Computed values

r2SCAN gives N at the coincidence interface of Mo(110) with N-terminated wurtzite AlN(000-1) (most stable site, solute coverage 1 atom per 0.84 nm², 6:5 coincidence cell, 19.5° rotation, AlN strained 1.4% and -0.6%) (remark: an idealized interface, with no sites tried inside the AlN) a shortest N-Mo distance from the solute of 1.99 Å, a shortest N-N distance from the solute of 2.64 Å, a Bader charge of the N solute of -1.44 e and a Voronoi volume of the N solute of 9.8 Å³.